Calculated properties

Si: silicon with 2 C, 1 N and 1 H added, and 1 Si removed, structure e2b43f was studied in r2SCAN meta-GGA, where its energy from the start equals -0.73 eV.